DFT results

| crystal | space group | method | remark | result |
|---|---|---|---|---|
| kesterite-type MgCu2SnSe4 | - | DFT-HSE06 | - | calculated band gap 1.10 eV |
| orthorhombic Na2Li4PSb | Pmm2, No. 25 | DFT-PBEsol | - | lowest optical phonon at the zone centre (negative if imaginary) 78.50 cm⁻¹ |
| NbZrTi2N4 | Pmm2 | DFT-HSE06 | doubtful: it includes the strain energy of another functional's geometry | energy of formation -1.58 eV per atom |
| NaIn2Br3 | Immm | r²SCAN+rVV10 | - | volume 31.8 Å³ per atom |